an O vacancy in the interface region of SiO2 on relaxed Si0.25Ge0.75(001) (3.1 Å from interface 1 in a-SiO2, coordinated by 2 Si) was studied in DFT-HSE06 (remark: one site in one model; shallow levels aren't counted), where its charge state stable throughout the band gap of Si0.25Ge0.75 equals 0.00 e.